Calculated properties

isolated Ni_ad on Pt(111) (biaxial tension, ε = 1.5%); RPBE (remark: the same calculation in r2SCAN+rVV10 missed its lab check on metal adatoms; the program warned about an electronic state); adsorption energy from the free atom (negative if bound): -3.452 eV